Simulation summary

* gas-phase reaction Si(CH3)3(OCH3) + Si(O)(OSiH3)3 → Si(CH3)3(OCH2) + Si(OH)(OSiH3)3, second reactant: a molecular model of a non-bridging oxygen, which is an Si-O radical; surface modeled: silica: ωB97X-D3(BJ) reaction entropy at 298 K and 1 bar 1.6 J/(mol K), zero-point contribution to the reaction enthalpy -6.4 kJ/mol
* gas-phase ligand-exchange reaction IrCl(CO)₃ + AlH₃ → IrH(CO)₃ + AlH₂Cl: ωB97X-D3(BJ) reaction entropy at 298 K and 1 bar 20.6 J/(mol K), zero-point contribution to the reaction enthalpy 4.2 kJ/mol
* gas-phase addition MoO2(acac)2 + NH3 → MoO(acac)2(NH2)(OH), acac: acetylacetonate: ωB97X-D3(BJ) reaction entropy at 298 K and 1 bar -156.6 J/(mol K), zero-point contribution to the reaction enthalpy 7.0 kJ/mol
* the gas-phase ligand exchange MoF5 + AlCl3 → MoClF4 + AlCl2F: ωB97X-D3(BJ) reaction entropy at 298 K and 1 bar 1.9 J/(mol K), zero-point contribution to the reaction enthalpy 1.4 kJ/mol
* the gas-phase protolysis TiCl4 + CH3OH → Ti(CH3O)Cl3 + HCl: ωB97X-D3(BJ) reaction entropy at 298 K and 1 bar 4.7 J/(mol K), zero-point contribution to the reaction enthalpy -11.0 kJ/mol
* B(CH₃)₃ + HCOOH → B(CH₃)₂(OCHO) + CH₄ (gas-phase protonolysis): ωB97X-D3(BJ) reaction entropy at 298 K and 1 bar -20.3 J/(mol K), zero-point contribution to the reaction enthalpy -0.5 kJ/mol
* gas-phase conversion of ScBr₃ to Sc(SiH₃)Br₂ via silylation by Si₂H₆ with release of SiH₃Br: ωB97X-D3(BJ) reaction entropy at 298 K and 1 bar 23.6 J/(mol K), zero-point contribution to the reaction enthalpy -1.5 kJ/mol
* gas-phase ligand-exchange reaction MoO₂Br₂ + AlI₃ → MoO₂BrI + AlBrI₂: ωB97X-D3(BJ) reaction entropy at 298 K and 1 bar 15.5 J/(mol K), zero-point contribution to the reaction enthalpy 0.0 kJ/mol
* the gas-phase reaction Si(OCH3)3(CH2CH2CH3) + cyclo[NHSiH2NHSiH2] → Si(OCH3)2(CH2CH2CH3)(cyclo[NSiH2NHSiH2]) + CH3OH, second reactant: a molecular model of a silazane ring of two Si; surface modeled: silicon nitride: ωB97X-D3(BJ) (remark: a structure keeps a stray imaginary mode) reaction entropy at 298 K and 1 bar -8.9 J/(mol K), zero-point contribution to the reaction enthalpy 0.1 kJ/mol
* gas-phase reaction HF + cyclo[OSiH2OSiH2] → HOSiH2OSiH2F, second reactant: a molecular model of a siloxane ring of two Si; surface modeled: silica: ωB97X-D3(BJ) reaction entropy at 298 K and 1 bar -94.2 J/(mol K), zero-point contribution to the reaction enthalpy 8.8 kJ/mol
* gas-phase abstraction reaction of H atoms with RuF₅ to give RuF₄ and HF: ωB97X-D3(BJ) reaction entropy at 298 K and 1 bar 41.5 J/(mol K), zero-point contribution to the reaction enthalpy 16.6 kJ/mol
* gas-phase reaction RuCp2 + SiF(OSiH3)3 → RuCpF + Si(OSiH3)3(cyclo[CHCHCHCHCH]), second reactant: a molecular model of a fluoride; surface modeled: silica: ωB97X-D3(BJ) reaction entropy at 298 K and 1 bar 47.5 J/(mol K), zero-point contribution to the reaction enthalpy -5.5 kJ/mol
* gas-phase reaction Ru(C2H5)Cp(CO) + C6H5OH → RuH(OC6H5)(C2H5)Cp(CO), second reactant: a molecular model of a phenolic hydroxyl; surface modeled: an oxidised carbon mask, or a resist: ωB97X-D3(BJ) (remark: a species has a lower, rearranged form) reaction entropy at 298 K and 1 bar -186.2 J/(mol K), zero-point contribution to the reaction enthalpy 2.1 kJ/mol
* the gas-phase reaction Si(CH3)3(NHSi(CH3)3) + SiH(NH2)3 → SiH(CH3)3 + Si(CH3)3(NHSi(NH2)3), second reactant: a molecular model of a hydride on nitride; surface modeled: silicon nitride: ωB97X-D3(BJ) reaction entropy at 298 K and 1 bar -10.9 J/(mol K), zero-point contribution to the reaction enthalpy 2.3 kJ/mol
* gas-phase reaction Si(CH3)3(N(CH3)2) + cyclo[NHSiH2NHSiH2] → Si(CH3)3(cyclo[NSiH2NHSiH2]) + HN(CH3)2, second reactant: a molecular model of a silazane ring of two Si; surface modeled: silicon nitride: ωB97X-D3(BJ) (remark: a structure keeps a stray imaginary mode) reaction entropy at 298 K and 1 bar 13.3 J/(mol K), zero-point contribution to the reaction enthalpy 2.9 kJ/mol
* SnCl₄ + N₂H₄ → Sn(NH₂NH)Cl₃ + HCl (gas-phase protonolysis): ωB97X-D3(BJ) reaction entropy at 298 K and 1 bar 6.3 J/(mol K), zero-point contribution to the reaction enthalpy -13.0 kJ/mol
* gas-phase reaction C6H5NH2 + Si(OCH3)(OSiH3)3 → Si(OH)(OSiH3)3 + C6H5NHCH3, second reactant: a molecular model of a methoxy group; surface modeled: silica: ωB97X-D3(BJ) reaction entropy at 298 K and 1 bar 2.2 J/(mol K), zero-point contribution to the reaction enthalpy -0.8 kJ/mol
* the gas-phase reaction SiCl3(CH2CH2CH3) + cyclo[CH2SiH2CH2SiH2] → SiCl2(CH2CH2CH3)(CH2SiH2CH2SiH2Cl), second reactant: a molecular model of a carbosilane ring of two Si; surface modeled: a low-k organosilicate: ωB97X-D3(BJ) reaction entropy at 298 K and 1 bar -163.8 J/(mol K), zero-point contribution to the reaction enthalpy 7.6 kJ/mol
* SiCl₄ + (CH₃)₃CNH₂ → SiCl₃NHC(CH₃)₃ + HCl (gas-phase protonolysis): ωB97X-D3(BJ) reaction entropy at 298 K and 1 bar -11.9 J/(mol K), zero-point contribution to the reaction enthalpy -11.2 kJ/mol
* the gas-phase oxidative addition Pt(CH3)2 + SiH2Cl2 → Pt(SiH2Cl)(CH3)2Cl: ωB97X-D3(BJ) reaction entropy at 298 K and 1 bar -158.3 J/(mol K), zero-point contribution to the reaction enthalpy 6.8 kJ/mol
* gas-phase reaction C6H5NH2 + SiCl(OSiH3)3 → HCl + Si(OSiH3)3(NHC6H5), second reactant: a molecular model of a chloride; surface modeled: silica: ωB97X-D3(BJ) reaction entropy at 298 K and 1 bar -55.3 J/(mol K), zero-point contribution to the reaction enthalpy -9.7 kJ/mol
* the gas-phase ligand exchange TaCl5 + Al(CH3)3 → Ta(CH3)Cl4 + Al(CH3)2Cl: ωB97X-D3(BJ) reaction entropy at 298 K and 1 bar 17.3 J/(mol K), zero-point contribution to the reaction enthalpy 2.4 kJ/mol
* the gas-phase protolysis Al(CH3)3 + HN(CH3)2 → Al(N(CH3)2)(CH3)2 + CH4: ωB97X-D3(BJ) reaction entropy at 298 K and 1 bar -38.0 J/(mol K), zero-point contribution to the reaction enthalpy -0.2 kJ/mol
* gas-phase reaction MoCl5 + SiH3NHSiH3 → Mo(N(SiH3)2)Cl4 + HCl, second reactant: a molecular model of an imide bridge; surface modeled: silicon nitride: ωB97X-D3(BJ) reaction entropy at 298 K and 1 bar -50.8 J/(mol K), zero-point contribution to the reaction enthalpy -7.9 kJ/mol